Simulation summary

1. PtY2 in No. 62: SG4 DOS near EF (about ±0.4 eV) 0.945 states/eV per atom
2. ZnRu2W in No. 123: r²SCAN-L DOS near EF (about ±0.2 eV) 0.537 states/eV per atom, mean Fermi speed 3.634 10⁵ m/s
3. In5P2As2Sb in No. 5: DFT (r2SCAN) length of lattice vector a 13.64 Å, lattice parameter b 6.115 Å, unit-cell edge length c 9.649 Å, ρ 5.285 g/cm3, average nearest-neighbor distance 2.606 Å, conventional unit-cell parameter β 134.9 deg
4. LaFeIrGa2 in I-4m2: DFT (PBEsol) DOS near EF (about ±0.2 eV) 1.016 states/eV per atom, spin polarization P close to the Fermi level -43.70 %, highest spin moment of any atom 2.084 μ_B
5. C6H8B2O4 in No. 2, (010) plane strained biaxially by +2.4%: r²SCAN+D3(BJ) electron effective mass 1.29 m0
6. In2K2IBr5 in No. 1: hybrid DFT (HSE06) ΔHf -1.29 eV/atom
7. AlGa2B2N5 in No. 44, strained +5.4% in shear between [010] and [001]: mBJ computed band gap 4.17 eV
8. AlCuCo in No. 74: DFT (PBEsol) length of lattice vector a 4.593 Å, lattice parameter b 4.707 Å, unit-cell edge length c 6.768 Å, ρ 6.785 g/cm3, average nearest-neighbor distance 2.459 Å
9. TaNb2WSe8 in Pmm2: HSE06+D3(BJ) DOS near EF (about ±0.4 eV) 0.392 states/eV per atom
10. Hf2CoNi3Si4 in Cm: PET-OMAD-S (machine-learned potential) atomic volume 13.2 Å3/atom
11. CrLi2Br4 in No. 12, (010) plane strained biaxially by +1.6%: MGGAC highest spin moment of any atom 3.800 μ_B
12. Al4PdCo2 in No. 44: hybrid DFT (HSE06) computed band gap 0.00 eV
13. Pd2PtFeMn2 in No. 99: DFT (r2SCAN) (remark: not the ground state) magnetization M 2.11 μB/atom
14. SrCr4Se8 in R-3m, spins ferromagnetic: DFT (PBEsol) magnetization M 0.78 μB/atom
15. Al2GaSb3 in No. 156: DFT (PBEsol) K0 54 GPa
16. monoclinic Nb6C5 in C2/m: hybrid DFT (HSE06) ΔHf -0.78 eV/atom